DFT (r2SCAN) run on zincblende indium monophosphide in F-43m, no. 216, point defect Bi(P), electrically neutral finished: Bi displacement from the ideal lattice site = 0.00 angstrom